Calculated properties

r²SCAN gives the (110) HfTe4 surface in P4/mcc an electron work function of 4.54 eV.
r²SCAN predicts that the (041) Zr4N surface in Cmce has an electron work function of 3.81 eV.
r²SCAN predicts that the (010) Zr3HfN2 surface in Amm2 has an electron work function of 3.32 eV.
r²SCAN gives the (111) Sn2AlNb5 surface in I4/mcm an electron work function of 4.11 eV.
r²SCAN predicts that the (10-12) surface of TiVGeC in P-3m1 has an electron work function of 3.46 eV.
r²SCAN predicts that the (112) PtLa2Si2 surface in C2/m has an electron work function of 3.13 eV.
r²SCAN gives the (212) Ir2Co13 surface in P-1 an electron work function of 5.13 eV.
r²SCAN predicts that the (112) Ga8Pd3Ho3 surface in Immm has an electron work function of 3.93 eV.
r²SCAN gives the (131) Zr2Te3 surface in C2/m an electron work function of 4.03 eV.
GGA-PBEsol gives the (10-10) C40 TaGe2 surface an electron work function of 4.23 eV.
r²SCAN predicts that the (10-10) AlCd8Au6 surface in R-3 has an electron work function of 4.38 eV.
r²SCAN gives the (110) NbZr3C surface in C2/m an electron work function of 3.26 eV.